r2SCAN meta-GGA gives orthorhombic AsSc2Zr (Cmcm, No. 63) a max. atomic-sphere spin moment ms of 0.28 μ_B.

r2SCAN meta-GGA gives cubic F6OsYb (Fm-3m, No. 225) a max. atomic-sphere spin moment ms of 0.74 μ_B.

r2SCAN meta-GGA gives monoclinic O19Re4Sr7 (C2/m, No. 12) a max. atomic-sphere spin moment ms of 0.43 μ_B.

r²SCAN+U predicts that orthorhombic O7P2V (Fdd2, No. 43) has a max. atomic-sphere spin moment ms of 0.72 μ_B, an average spin splitting in the highest 1 eV of occupied states of 0.001 eV, a splitting between spin-up and spin-down bands averaged over the bottom 1 eV of empty states of 0.004 eV and a ΔE (lowest non-altermagnetic order minus lowest altermagnetic order) of 0.3 meV per magnetic atom.

r²SCAN+U predicts that orthorhombic F4In2V (Pbam, No. 55) has a max. atomic-sphere spin moment ms of 2.24 μ_B and a ΔE (lowest non-altermagnetic order minus lowest altermagnetic order) of -4.5 meV per magnetic atom.

r2SCAN meta-GGA gives tetragonal CCr2Ge2Sc2 (I4/mmm, No. 139) a max. atomic-sphere spin moment ms of 2.12 μ_B and a ΔE (lowest non-altermagnetic order minus lowest altermagnetic order) of -101 meV per magnetic atom.

r2SCAN meta-GGA gives cubic IrMn4Ta (F-43m, No. 216) a max. atomic-sphere spin moment ms of 2.84 μ_B and a ΔE (lowest non-altermagnetic order minus lowest altermagnetic order) of -11 meV per magnetic atom.

r2SCAN meta-GGA gives Ti4Nb3 (I4/mmm) a max. atomic-sphere spin moment ms of 1.01 μ_B.

r2SCAN meta-GGA gives orthorhombic CoIrY6 (Pmc21, No. 26) a max. atomic-sphere spin moment ms of 1.05 μ_B, an average spin splitting in the highest 1 eV of occupied states of 0.027 eV, a splitting between spin-up and spin-down bands averaged over the bottom 1 eV of empty states of 0.022 eV, a maximal spin polarization P of the charge current of 25 % and a ΔE (lowest non-altermagnetic order minus lowest altermagnetic order) of 4.7 meV per magnetic atom.

r2SCAN meta-GGA gives V3Rh2Ir (Cmmm) a max. atomic-sphere spin moment ms of 1.06 μ_B.

r²SCAN+rVV10 predicts that trigonal Mg5MnSb4 (P3m1, No. 156) has a max. atomic-sphere spin moment ms of 4.28 μ_B.

r2SCAN meta-GGA predicts that monoclinic Cr2FeSe4 (C2/m, No. 12) has a max. atomic-sphere spin moment ms of 3.40 μ_B. In the lab, Cr2FeSe4 (C2/m) shows an ordered moment of 3.4 μB (monoclinic, for Fe, neutron diffraction).